According to r2SCAN+rVV10, BaYbAsCl (space group R3m) has a net spin moment (with spin-orbit coupling) of 0.09 μB per formula unit.
At the r2SCAN+rVV10 level, Hg2Ga2Br7 (space group Cm) shows a net spin moment (with spin-orbit coupling) of 0.64 μB per formula unit.